Ag1 Ga1 S3 Zn1 (Cm, monoclinic), zinc vacancy (VZn) by r2SCAN with HSE06 band edges (remark: further charges may be stable) => unpaired electrons (charge -1) 1, unpaired electrons (charge -2) 0.00
Cd1 Cu2 S4 Si1 (Pmn2_1, orthorhombic), nitrogen substituting for sulfur (NS), site 2a at 0 0.71 0.34 by HSE (remark: further charges may be stable) => transition level above valence band (0/-1) 0.62 eV, transition level below conduction band (0/-1) 1.71 eV
Ga1 In1 O4 Zn1 (P2/m, monoclinic), fluorine–aluminum complex (F_i–Al_Ga), an ordered alloy by r²SCAN (remark: Al_Ga–F_i can rearrange into a lower defect; F_i can rearrange into a lower defect) => binding energy (positive if they attract) (Al_Ga(0) + F_i(+2) → Al_Ga–F_i(+2)) 0.12 eV, binding energy (positive if they attract) (Al_Ga(0) + F_i(0) → Al_Ga–F_i(0)) 0.18 eV, binding energy (positive if they attract) (Al_Ga(0) + F_i(-1) → Al_Ga–F_i(-1)) 0.13 eV
Ca2SnO4 (Imma), N on O's site, site 8h at 0 0.04 0.25 by r2SCAN with HSE06 band edges => emission width at 300 K (hole capture at charge -1) 0.60 eV
aeschynite-type CaTa2O6, migration of the calcium interstitial, ion charge: 2, path: the easiest that leads in all three directions by r2SCAN on a learned potential's paths => migration barrier in all three directions 4.69 eV
Nb1 S2 (R-3m, rhombohedral), (10-110) slab, half a plane of S termination above Nb by r2SCAN+rVV10 => tensile surface stress averaged over directions 0.0 N/m
BaZr0.25Bi0.75O3 (Pm-3m, cubic), random mixed crystal by HSE => calculated band gap 0.4 eV
M-type HoTaO4, chlorine substituting for oxygen (ClO), site 8f at 0.16 0.29 0.66 by r2SCAN with HSE06 band edges (remark: further charges may be stable) => emission width at 300 K (hole capture at charge 0) 0.67 eV